First-principles data

With r2SCAN, we obtain for Cu2CdSiS2Te2 in #42 (at p = 2 GPa) an atomic volume of 23 Å^3/atom.
With SCAN+rVV10, we obtain for Ba2SrWO6 in #225 an atomic volume of 16 Å^3/atom.
With PBEsol, we obtain for ordered Mg0.5Hg0.5Te0.5Se0.5 in #25 an atomic volume of 31 Å^3/atom.
Calculations on Cs2PbCl2At2 in #139 with LDA yield an atomic volume of 41 Å^3/atom.